## wet-chemical oxidation of SiGe by aqueous peracetic acid as modeled at the Si-H bond of the SiH2(GeH3)-H cluster, 3 further explicit waters, etchant at 1 mol/L, multistep oxidation
LC-ωPBE-D3(BJ)/SMD//B3LYP-D4 results
remark: this method missed its lab check
Gibbs free energy of the reactant complex relative to the separated reactants at 25 °C: 22.4 kJ mol⁻¹
relative Gibbs energy of the intermediate adduct (25 °C, separated reactants taken as zero): 93.8 kJ mol⁻¹
ΔG(TS2) vs. separated reactants (O–H formation, Si–H and O–O scission, H transfer, 25 °C): 157.0 kJ mol⁻¹
Gibbs free energy change from the separated reactants to the product complex at 25 °C: -398.2 kJ mol⁻¹

## amorphous InGaZnO4, O atom (neighbours In at 2.09 Å (which has 5 O), In at 2.11 Å (6 O), In at 2.12 Å (6 O); 2.71 Å from the defect) at interstitial H (charge -1; as H on metal; nearest metals Zn at 1.7 Å, In at 1.9 Å, Zn at 2.4 Å, In at 3.1 Å and Ga at 3.5 Å)
r²SCAN results
remark: not checked against measurements; a learned potential made the glass; usually not the lowest form at this charge; without the cell's charged background, about 0.2 eV higher per unit of positive charge; with the core hole its sign may differ
initial-state O 1s core-level binding energy shift relative to the O average in the defect-free film: -0.70 eV
O 1s binding energy shift without final-state effects, relative to the same atom in the absence of the defect: -0.42 eV